compound  space group  case  functional  remark  result
YB2C2  P4/mbm  geometry optimized at the r²SCAN level  DFT (r2SCAN)  -  ρ₀λ product along a (constant mean free path approximation) 15.2 ×10⁻¹⁶ Ω m²; ρ₀λ product along c (constant mean free path approximation) 14.1 ×10⁻¹⁶ Ω m²; resistivity-mean free path product ρλ in the constant-λ approximation (from the orientationally averaged conductivity) 14.8 ×10⁻¹⁶ Ω m²
AlSb  F-43m  twinned slab bounded by two (111) twin boundaries three interplanar spacings apart, both interfaces combined  PBEsol on r²SCAN geometries  not checked against measurements  fault energy per unit area 18.5 mJ/m²
Al(111) with a terrace I coverage of 3.6 nm⁻²  -  etch step *AlI + *I → AlI2(g) (the Al is an adatom, and takes I from the terrace), cell area 1.10 nm²  rev-vdW-DF2//r²SCAN+rVV10  not checked against measurements; another form of the site takes a further ligand with no barrier; other bonds change too; the open-shell product is less sure  net reaction energy after product desorption 2.20 eV
amorphous InGaZnO_x (In/Ga/Zn molar ratio 2/3/1)  -  O atom (bonded to 3 In; 3.95 Å from the defect) at an O vacancy (charge +2; the missing O was bonded to 1 In and 2 Ga; nearest metals In at 2.2 Å, Ga at 2.2 Å, Ga at 2.3 Å, In at 3.4 Å and Zn at 3.4 Å)  DFT (r2SCAN)  not checked against measurements; a learned potential made the glass; without the cell's charged background, about 0.2 eV higher per unit of positive charge; with the core hole its sign may differ  O 1s binding energy shift in the initial-state approximation, relative to the O mean in the pristine film -0.27 eV; initial-state O 1s core-level binding energy shift relative to the same atom in the defect-free structure -0.12 eV
one absorbed water molecule (undissociated or split into a hydroxyl pair) in amorphous InGaZnO4 at a reduced mass density of 4.75 g/cm³  -  at a site beside a void where it rests at charge 0 as two hydroxyls, with O bonded to Zn at 2.00 Å, In at 2.30 Å, In at 2.51 Å, and O bonded to Zn at 2.01 Å, In at 2.19 Å  DFT (r2SCAN)  a learned potential made the glass; not checked against measurements, and a related check on crystals missed; one site in one model  total energy of the two-hydroxyl configuration minus that of the molecular configuration -0.20 eV
Ru(0001) (clean surface)  -  reaction MoCl5 → MoCl4* + Cl* at a full inhibitor layer of trimethoxy(propyl)silane (bound by Si(nPr)(OMe)3 → SiC6H15O3* + ½ H2; 1.9 per nm²), less one molecule per cell,, at a gas pressure of 10 Pa, in a 1.57 nm² simulation cell  transition-state theory on rev-vdW-DF2//r²SCAN+rVV10  not checked against measurements; other bonds change too; with estimated vibrations  log k_b (base 10, backward reaction, s⁻¹) at 400 °C 7.6
ZrF4 (β polymorph), (-111) surface  -  reaction Zr* + 4 F* + 2 PMe3(g) → Zr vacancy + ZrF4(PMe3)2(g) at a top Zr atom (originally bonded to 6 F), cell area 1.80 nm²  ωB97M-V//r²SCAN+rVV10  not checked against measurements  overall energy of reaction per atom etched 1.17 eV
P substituting for Ru at the Σ3 (111)[1-10] symmetric tilt grain boundary in CsCl-type RuAl  -  3.24 solute atoms per nm²  PBEsol + Landauer transport  the same calculation in r2SCAN missed its lab check on pure metals' clean boundaries; may not be converged  change in specific resistance relative to the clean grain boundary 0.5 fΩ m²; specific resistance (resistance × area) 2.00 fΩ m²; average electron reflection coefficient 73.5 %; Landauer conductance per unit area 0.3675 ×10¹⁵ S/m²
manganese impurity at the Σ5 (210)[001] symmetric tilt boundary in fcc rhodium  -  substitutional at Rh site, 3.1 solute atoms/nm²  DFT-PBEsol  -  μ(Mn solute) 3.65 μB
electron-impact ion-pair formation from gas-phase CF3CH2OCF2CHF2 giving CHF2CFOCH2CF3⁺ and F⁻  -  parent molecule: 1,1,2,2-tetrafluoroethyl 2,2,2-trifluoroethyl ether  PBE0-D3(BJ)//ωB97X-D3(BJ)  not checked against measurements  thermochemical reaction threshold ΔE(0 K) 9.46 eV
wurtzite AlN containing 8.33 at.% yttrium relative to total cations  -  film orientation (0001), -1% biaxial strain, Al44Y4N48 simulation cell, one quasi-random structure  DFT (LDA)  not checked against measurements  clamped static relative permittivity perpendicular to the c axis 8.65; ε_33^S (static) 10.41
wurtzite Al0.67Sc0.33N containing 16.7 at.% boron relative to total cations  -  uniform switching path through layered-hexagonal, (0001) film, ε_biax = -3%, one quasirandom Al24Sc16B8N48 cell  HSE06 on r²SCAN+rVV10 geometries  not checked against measurements  polarisation switching barrier 290.3 meV per formula unit
Ce-doped monoclinic ZrO2 (P21/c) with 6.25% of cation sites substituted  -  epitaxial constraint: polar phase (111), biaxial strain +2%, orientation of lowest energy for this phase, 1 SQS, Zr30Ce2O64  r²SCAN+rVV10  -  average dynamical charge of Ce, Born (transverse) 5.62 e; average dynamical charge of Zr, Born (transverse) 5.35 e; average dynamical charge of O, Born (transverse) -2.68 e
zinc-blende GeSi  -  nitrogen incorporated on the germanium sublattice (NGe)  DFT (r2SCAN)  -  nitrogen Bader net charge at a total defect charge of 0 -2.24 e; nitrogen Bader net charge at a total defect charge of -1 -2.30 e
Al3Ti  I4/mmm  Mn solute, Δμ_i ≤ 0 and vacancy E_f ≥ 0 as the only bounds on the rich limits, no limits from other compounds  PBEsol on r²SCAN geometries  the same calculation in r2SCAN missed its lab check; this route is in doubt  equilibrium E_a for Al-vacancy-assisted diffusion from the ground-state site, Ti-rich 2.75 eV; activation energy for Al-vacancy-mediated diffusion at equilibrium under Al-rich conditions, referenced to the most stable site 4.88 eV
tricarbonyl(2,3-dimethylbutadiene)ruthenium adsorbed on hydroxylated monoclinic ZrO2(-111), with 4.5 bridging OH per nm²  -  coverage 0.75 per nm², intact  r²SCAN+rVV10  -  surface deformation energy 0.02 eV; molecular deformation energy on adsorption 0.07 eV; interaction energy between the distorted adsorbate and distorted surface -1.03 eV; nonlocal dispersion contribution to the adsorption energy -0.60 eV
GaN  -  vacancy–hydrogen complex (V_N–H_i), charge +1, spin 1/2, about Cs symmetry, nucleus: Ga with 4 N at 1.94 to 1.95 Å, 3.12 Å from the atom with the most spin, mean of 2 alike  hybrid DFT (HSE06)  this charge is never the stable one; the sign means little, as η is near 1  C_Q(⁶⁹Ga) 5.28 MHz; quadrupolar asymmetry parameter η_Q 0.96
intermediate of the gas-phase silylation Ir(C2H4)2Cp + SiH4 → Ir(C2H4)2(SiH3) + CpH  -  singlet, of the bonds the reaction breaks or makes it has only Ir-C (old) and Ir-Si (new)  ωB97X-D3(BJ)  -  H–C distance (bond formed in the reaction) 2.51 Å; Mayer bond order for the hydrogen–carbon bond established in the course of the reaction 0.02
Fe dopant on the Ti sublattice at the (100)-plane 180° domain wall in tetragonal BaTiO3  -  a and b constrained to SrTiO3 substrate values, total defect charge q = -1, defect at x, y, z = (0.5, 0.5, 0.5) in the non-polar parent phase cell, one per 65 Å² of wall area, no bowing or kinks during wall motion  PBEsol on r²SCAN+rVV10 geometries  not checked against measurements  domain-wall motion barrier without the defect, for the same wall area 0.307 eV
SiH3(NMe2) adsorbed on Si(100)-(2×1), with one Cl on each dimer atom  -  adsorbed without dissociation, 0.85/nm²  ωB97M-V//r²SCAN+rVV10  not checked against measurements  adsorbate binding energy E_b (more negative = stronger binding) -0.34 eV
ZrHfO4  Pc  carbon incorporated on the oxygen sublattice (CO), polar orthorhombic phase, Hf and Zr in alternate (001) planes, charge -1, spin 1/2, on the O site with 2 Hf and 2 Zr at a mean 2.19 Å, about C1 symmetry, nucleus: O with 2 Hf at 2.08 to 2.11 Å and 1 Zr at 2.14 Å, 4.27 Å from the atom with the most spin  r²SCAN on HSE06 geometries  this charge is never the stable one  ¹⁷O quadrupolar coupling constant C_Q 1.67 MHz; Voronoi spin population of the atom 0.018 electrons
amorphous Al2O3 with 7.2 OH per nm²  -  reaction O-H* + APTES → O-Si(OEt)2(C3H8N)* + EtOH (APTES = (3-aminopropyl)triethoxysilane), 1.11 nm² cell, gas at 10 Pa  transition-state theory on rev-vdW-DF2//r²SCAN+rVV10  this method missed its lab check on sticking probabilities; crowded by its periodic images; one patch of a glass that a learned potential made; the slab has a lower form  Arrhenius E_a of the reaction from the adsorbed state at 250 °C 1.11 eV; log10 of the rate constant from the adsorbed state in s⁻¹ at 250 °C 1.2; log k_b (base 10, backward reaction, s⁻¹) at 250 °C -3.0; log10 of the probability of reaction per gas-surface collision at 250 °C -1.4
the aqueous cleavage of the Si-O bond of Si(CH3)3-OSiH3 (a cluster model of a low-k organosilicate) by OH⁻  -  3 further explicit waters, etchant at 1 mol/L, associative path  r²SCAN-D4/SMD//B3LYP-D4  this method missed its lab check; the change with temperature is unreliable  log10(k_Eyring/s⁻¹) per bond at 80 °C with 1 mol/L etchant 0.8
anatase polymorph of TiO2 doped substitutionally with 1 La (for Ti) and interstitially with 1 Li per 8 formula units  -  most stable configuration found, fully relaxed cell, P1 symmetry, ideal anatase axes with a ≤ b  DFT (LDA)  not checked against measurements  a-axis length 3.761 Å; unit-cell dimension b 3.838 Å; c lattice parameter 10.158 Å; V per formula unit 36.66 Å3; largest departure of a unit-cell angle from 90° 0.2 °